Simulation summary

- 4H-silicon carbide, Zn(Si) defect, 4H polytype, hexagonal (h) Si site, neutral, 2 unpaired electrons: HSE06 (partly with r2SCAN force constants) + T-matrix (remark: not checked against measurements; leaves out scattering by the defect's spin or reorientation; rough, as its electronic state depends on the k-points) lowest resonant phonon-scattering frequency, sharp or broad, from the scattering phase shifts 4.5 THz
- gallium(III) nitride (GaN), Bi(Ga) defect, charge +2: r2SCAN + T-matrix (remark: not checked against measurements; the defect's scattering is probably a little low; a charged defect's resonance can depend on the cell's size) lowest resonant phonon-scattering frequency, sharp or broad, from the scattering phase shifts 2.9 THz